First-principles data

Formula, Functional, Remark, Cahill-Pohl minimum thermal conductivity at 300 K [W m⁻¹ K⁻¹], High-temperature minimum thermal conductivity (Cahill model) [W m⁻¹ K⁻¹], Compressional wave velocity [km s⁻¹], Shear wave velocity [km s⁻¹]
a-(Al₂O₃)₀.₄₈₆(B₂O₃)₀.₂₃₉(Na₂O)₀.₁₁(SiO₂)₀.₁₆₅, r²SCAN+rVV10, a learned potential made the glass, 1.2, 1.4, 6.21, 3.45
a-Sb₅₉Te₄₁, r²SCAN+rVV10, a learned potential made the glass; its conductivities tend to be high, 0.25, 0.25, 2.29, 1.24